Computed values

Task: estimate the r²SCAN result for Ni9Pt2Rh [P4/mmm].
Answer: G 96.6 GPa, Young modulus 253 GPa, negative ratio of transverse to axial strain 0.31, density 12 g/cm^3, bulk modulus of elasticity 222 GPa and universal anisotropic index 0.45